Simulation summary

crystal & space group & method & result \\
\hline
Ba$_2$AgInTe$_5$ & Cmc2$_1$ & r²SCAN+rVV10 & pressure derivative of the band gap 21.8 meV/GPa; theoretical V(dE_g/dV) -0.66 eV; theoretical logarithmic volume derivative of the minimum direct bandgap -0.71 eV; bulk modulus under hydrostatic loading 30.4 GPa \\
W$_3$CrB$_2$ & Fmm2 & r2SCAN & log-log slope of magnetic moment versus volume 4.91; bulk modulus under hydrostatic loading 297 GPa \\
MnCuZnGa & Pmmm & r2SCAN & ρ × λ (worst axis) 18.4 ×10⁻¹⁶ Ω m² \\
ZrNbO$_4$ & C2/m & r²SCAN shifted to the HSE06 gap & theoretical excess of the optical onset over the energy gap 0.29 eV; threshold energy for direct absorption of 10 per micrometer 2.75 eV; direct absorption coefficient at 589 nm 3.3 per μm; ideal solar cell efficiency η (thickness L = 0.5 μm, direct absorption) 23.5 % \\
Y$_2$C$_2$F & C2/c & r2SCAN & average net Bader charge per Y atom 1.85 e; average net Bader charge per C atom -1.39 e; average net Bader charge per F atom -0.92 e \\
ReTe$_2$Cl$_{12}$ & P$\bar{1}$ & HSE06 & theoretical minimum direct energy gap 2.62 eV \\
ullmannite (nickel antimony sulfide) & - & r2SCAN & Sb NQCC (absolute value) 414 MHz; highest Sb NQR frequency 124 MHz; electric field gradient (EFG) V$_{zz}$ at sulfur nuclei 3.63 ×10²¹ V/m²; EFG asymmetry parameter η at the S site 0.00; S NQCC (absolute value) 6.10 MHz; highest S NQR frequency 3.05 MHz \\
Ca3Rh6P5 & Pmmn & r2SCAN & Rh 4d electron count per atom (filled states) 8.4; occupied Rh 4d band centre relative to E$_F$ -3.37 eV; P 3p electron count per atom (filled states) 3.7; occupied P 3p band centre relative to E$_F$ -4.71 eV \\